compound & space group & system & theory & remark & result \\
\hline
Y$_{2}$ZrP$_{3}$ & I4/mmm, No. 139 & - & N12 & - & volume per atom 19.8 A^3/atom \\
Ga$_{6}$P$_{5}$Sb & P3m1, No. 156 & - & rev-vdW-DF2 & doubtful: it includes the strain energy of another functional's geometry & enthalpy of formation -0.30 eV per atom \\
In4B2As3Sb3 & P3m1 & - & PET-OMat-S (machine-learned potential) & - & enthalpy of formation 0.34 eV per atom \\
InCu$_{4}$Sn & F-43m, No. 216 & - & HSE06 hybrid DFT & - & volume per atom 15.4 A^3/atom \\
SnSi3 & Pmmn & -2.25% biaxial strain in the (010) plane & B1WC & doubtful & calculated VBM–CBM gap 0.72 eV \\
ordered In$_{0.5}$Ga$_{0.5}$BN$_{2}$ & R3m, No. 160 & - & DFT-LDA & - & hole effective mass (harmonic mean over directions) 0.556 m0 \\
BSe & R-3m & - & HSE06+D3 & without LO-TO splitting & highest phonon wavenumber at q = 0 (without LO–TO splitting) 1053 cm^-1 \\
VTaGe$_{4}$ & C2/m, No. 12 & - & HSE06 hybrid DFT & - & lowest zone-centre optic mode frequency (negative when imaginary) 133.8 cm^-1 \\
TiAuZn$_{2}$ & F-43m, No. 216 & using the TiPdZn$_{2}$ cell parameters & r2SCAN meta-GGA & - & ⟨d$_{NN}$⟩ 2.660 angstrom; Au-site bond length averaged over the 8 nearest neighbours 2.660 angstrom \\
ordered Rb$_{0.5}$K$_{0.5}$MgP & P4mm, No. 99 & - & HSE06 hybrid DFT & - & calculated VBM–CBM gap 2.36 eV \\
Ba$_{2}$ScNaO$_{4}$ & P4/mmm, No. 123 & - & r2SCAN+D3(BJ)-ATM & - & enthalpy of formation -2.83 eV per atom \\
titanium orthosilicate (TiSiO$_{4}$) & Pmc2$_{1}$, No. 26 & - & MACE-MPA-0+D3(BJ) (machine-learned potential) & without LO-TO splitting & highest phonon wavenumber at q = 0 (without LO–TO splitting) 1082 cm^-1 \\